HSE06 on r²SCAN geometries gives Pb-doped GaAs (F-43m, 6.25% of Ga sites substituted, 1.4×10²¹ cm⁻³) (neutral dopants in a periodic supercell, undoped r2SCAN lattice parameters, without SOC) (remark: not checked against measurements; its carriers are neither clearly free nor bound) a calculated mean energy of the in-gap dopant band (majority spin, VBM = 0) of 1.21 eV, a calculated lower edge of the majority-spin in-gap impurity band relative to the VBM of 0.62 eV, a calculated majority-spin in-gap impurity band maximum above the valence band edge of 1.31 eV, an occupancy of the majority-spin in-gap impurity band of 99 %, a percentage lead character of the dopant-induced in-gap band in the majority spin channel of 28 % and a weight of the majority-spin in-gap impurity band on the neighbors of Pb of 45 %.
HISS predicts that interstitial-type O defect near the boundary of non-crystalline HfO2 on non-crystalline InGaZn4O7 (0.3 Å into amorphous HfO2 from interface 2, bonded to 1 O at charge +2 and to 1 Hf + 1 In + 1 Zn at charge -2) (remark: one site in one model; includes a wider rearrangement of the stack; the defect moves or rebonds away from this site; not converged with the cell's size; the same calculation in HSE06 missed its lab check) has an effective correlation energy U (negative for negative-U behavior), charge state -1 of -0.67 eV.
r²SCAN+rVV10 gives the etch step (*C)3Si• + Br2(g) → (*C)3SiBr + Br(g) (the dangling bond taking Br from Br2) on hydrogen-terminated 4H-SiC(0001) with one Si-H bond per top-layer Si atom (supercell cross-section 0.98 nm²) (remark: not checked against measurements; on the hexagonally stacked one of this polytype's two terraces; without the halogen atom's spin-orbit coupling) an energy of the separated products relative to the separated reactants of -1.95 eV and an E(adsorbed products) − E(separated reactants) of -2.30 eV.
optB88-vdW//rev-vdW-DF2 gives MoO2Cl2 adsorbed on the Cl-precovered (4.8 nm⁻²), Si-terminated (112) surface of tetragonal MoSi2 (cell cross-section 1.24 nm^2) (remark: the same calculation in rev-vdW-DF2 missed its lab check on clean surfaces; the surface itself rearranges; the layer rearranges into a higher form than its reference, and a lower one may exist) an adsorption energy E_ads (negative = bound) of -2.20 eV.
HSE06 on r²SCAN geometries predicts that a Ga atom (neighbours O at 1.81, 1.82, 1.85 and 1.86 Å; nearest metal Ga at 3.08 Å; 3.98 Å from the defect) at an O vacancy holding one H (charge 0; as H on metal; the missing O was bonded to 1 Ga and 2 Zn; nearest metals Zn at 1.6 Å, Zn at 1.8 Å, Ga at 2.2 Å, Zn at 3.3 Å and Ga at 3.3 Å) in amorphous InGaZnO4 of low density (5.53 g/cm³) (remark: a learned potential made the glass; this form is never the stable one in HSE06) has a s-projected atomic spin population (PAW sphere) of 0.004 electrons, a p spin population ρp inside the atom's PAW sphere of 0.005 electrons and a d-projected spin population within the atomic PAW sphere of 0.001 electrons.
RPBE//rev-vdW-DF2 predicts that the elementary step Co(CH2CHCH2)* + * → Co* + CH2CHCH2* on CoSi2(110) (Co/Si termination) has an activation barrier relative to the adsorbed reactant of 0.43 eV.
ωB97X-D3(BJ) gives the gas-phase oxidative addition Mo(EtCp)2 + Si2H6 → Mo(EtCp)2(SiH3)2 a triplet-path activation entropy from the free reactants (298 K, 1 bar) of -181.8 J/(mol K) and a ZPE(TS) − ZPE(separated reactants) for the triplet channel of 7.3 kJ mol⁻¹.
r2SCAN meta-GGA gives a Ga atom (neighbours O at 1.86, 1.95, 1.98 and 2.25 Å; H at 1.55 Å; nearest metal Ga at 3.02 Å; 1.55 Å from the defect) at an O vacancy holding one H (charge -1; as H on metal; the missing O was bonded to 3 Ga; nearest metals Ga at 1.9 Å, Ga at 2.0 Å, Ga at 2.5 Å, Ga at 2.9 Å and Zn at 3.0 Å) in non-crystalline Ga-Zn oxide of metal composition Ga:Zn = 5:1 (remark: such values missed their lab check; a learned potential made the glass; metals trap two of the electrons; includes a lasting rearrangement of the glass) a gallium-71 quadrupolar coupling C_Q of -37.0 MHz and a η (EFG) of 0.51.
B3LYP-D4/C-PCM predicts that the first activated complex formed as HF splits the aluminum–phosphorus bond of AlCl2(H2O)-PH2 (a cluster mimicking AlP) in aqueous solution (3 further explicit waters, etchant at 1 mol/L, a path on which the metal first binds the new group; at this point: 3 H transfers) has an Al–P(leaving group) distance of 2.446 Å and an absolute value of the imaginary frequency of 638 1/cm.
r²SCAN+rVV10 predicts that zinc blende GaN with Mg on 18.8% of the cation sites and compensating vacancies on 6.25% of the N sites (stress-free, one quasi-random Ga39Mg9N45 cell) has a cell volume per cation of 23.64 Å^3.
LAK on r²SCAN geometries predicts that an O atom (bonded to 2 In and 1 Ga; 3.94 Å from the defect) at interstitial H (charge +1; as a hydroxyl; nearest metals In at 2.5 Å, In at 2.5 Å, In at 2.7 Å, Ga at 2.7 Å and Ga at 2.7 Å) in non-crystalline In-Ga oxide of metal composition In:Ga = 1:2 (remark: such values missed their lab check; a learned potential made the glass) has a C_Q(¹⁷O) of 3.54 MHz.
r2SCAN meta-GGA predicts that an O atom (bonded to 1 In, 1 Ga and 2 Zn; 3.72 Å from the defect) at interstitial H (charge +1; as a hydroxyl; nearest metals Zn at 2.4 Å, In at 2.5 Å, Zn at 2.5 Å, In at 2.6 Å and Zn at 2.7 Å) in amorphous mixed oxide of indium, gallium and zinc in the atomic proportions 1:1:4 (remark: not checked against measurements; a learned potential made the glass; includes a lasting rearrangement of the glass; without the cell's charged background, about 0.2 eV higher per unit of positive charge; with the core hole its sign may differ) has an O 1s binding energy shift without final-state effects, relative to the O average in the defect-free film of 0.60 eV and an O 1s binding energy shift in the initial-state approximation, relative to the same atom without the defect of 0.17 eV.
r²SCAN+rVV10 predicts that the band of the rock of CH2 bonded to C and N (mixed with the skeletal bend at CH2 bonded to two C; the 4th highest in wavenumber of 4 such; one mode per cell) at the reacting site after the step O-H* + SiMe3(NC4H8) → O-SiMe2(NC4H8)* + CH4 on α-cristobalite SiO2(101) with 4.9 single silanols per nm² (1.6 nm² cell) (remark: the product may have lower forms) has a participation of the named motion in the band of 38 %.
HSE06 (relaxed in HSE06) predicts that interstitial H in a non-crystalline In-Sn-Zn mixed oxide (In:Sn:Zn = 1:1:1 by moles of metal) (N = 150 atoms, sample 3, EF − E_CBM = 0, with respect to ½H2) (remark: a learned potential made the glass; not checked against measurements; includes a lasting rearrangement of the glass) has a lowest formation energy over all sites for a hydroxyl next to two trapped electrons at charge -1 of -0.50 eV.
r²SCAN ΔSCF on r²SCAN+rVV10 geometries gives a C atom (bonded to H and 2 C, and to 2 Co of the surface; one of 2 alike) of intact adsorbed (benzene)(1,3-cyclohexadiene)ruthenium on bare (0001)-oriented cobalt surface (1.19 nm⁻² coverage) (remark: not checked against measurements; partly dissociated, with a bond stretched by over 18%) a core-level C 1s binding-energy shift (relative to C bonded to H, 2 C and Ru in gaseous Ru(C6H6)(chd), C-C 1.42 to 1.43 Å, C-Ru 2.13 Å, after adding the adsorbate-free surface's work function) of -0.68 eV, an initial-state part of the C 1s shift (relative to C bonded to H, 2 C and Ru in gaseous Ru(C6H6)(chd), C-C 1.42 to 1.43 Å, C-Ru 2.13 Å, after adding the adsorbate-free surface's work function) of 2.04 eV and a final-state (screening) part of the C 1s shift (relative to C bonded to H, 2 C and Ru in gaseous Ru(C6H6)(chd), C-C 1.42 to 1.43 Å, C-Ru 2.13 Å, after adding the adsorbate-free surface's work function) of -2.72 eV.
rev-vdW-DF2 gives a single Ge adatom on bare TiN(111), ending in Ti (remark: the same calculation in r2SCAN+rVV10 missed its lab check on barriers; the program warned about an electronic state) a surface migration energy by the hopping mechanism, easiest direction of 0.246 eV.